Calculated properties

Within rev-vdW-DF2, ferromagnetic Co(0001) with subsurface interstitial H (hydrogen overlayer of 14.7 atoms/nm² (7 per cell), most loosely bound atom at its most stable interstitial site within a depth of 2.15 Å, others left adsorbed) is found to have a lowest of the three H normal-mode frequencies in a rigid host of 870 cm-1, an intermediate frequency among the three frozen-host vibrational modes of the hydrogen atom of 1007 cm-1 and a highest of the three vibrational frequencies of H (host atoms fixed) of 1015 cm-1.